First-principles data

formula	space group	theory	ΔH_f [eV/atom]
HgCdSeTe	No. 25	DFT (LDA)	-0.3